{"compound": "MnAs", "space_group": "Pnma", "method": "HSEsol", "magnetization M [μ_B/atom]": 1.50, "lab value": "MnAs (NiAs type, P63/mmc): saturation moment per atom 1.7 μB (extrapolated to 0 K, magnetization)"}
{"compound": "Fe2MnPd", "space_group": "Fm-3m", "system": "10 GPa", "method": "r²SCAN", "magnetization M [μ_B/atom]": 2.46}